DFT results

In3GaBSb5 (R3m, No. 160), -1% uniaxial deformation along [0001]
functional: GGA-PBEsol
calculated band gap: 0.00 eV

ordered CdSn0.5Ge0.5As2 (I-42m, No. 121)
functional: GGA-PBEsol
density of states within about 0.2 eV of the Fermi level: 0.110 states/eV per atom

TiNi4Pt (F-43m), at 10 GPa
functional: r²SCAN
volume: 11.5 Å³/atom

MgTe (P-3m1)
functional: HSE06+D3(BJ)
calculated band gap: 2.44 eV
measured: MgTe (phase not stated): band gap = 3.6 eV

CrRh2Te4 (C2/m, No. 12), biaxially strained by -3% in the (100) plane
functional: HSE
largest spin moment on one atom: 3.510 μB

La7YO12 (Pm, No. 6), external pressure of 3 GPa
functional: GGA-PBEsol
median energy of the optical transitions: 8.101 eV

Pt4Co4Ge (I4/mmm, No. 139)
functional: GGA-PBEsol
density of states within about 0.2 eV of the Fermi level: 1.060 states/eV per atom
spin polarisation near the Fermi level: -60.35 %
largest spin moment on one atom: 1.653 μB
orbital moment of the most magnetic element: 0.056 μB
shear modulus (Hill average): 93.09 GPa
Young's modulus (Hill average): 246.0 GPa

Hf3GeO (Cmcm, No. 63), +2.4% uniaxial deformation along [100]
functional: LDA (VWN)
density of states within about 0.2 eV of the Fermi level: 0.359 states/eV per atom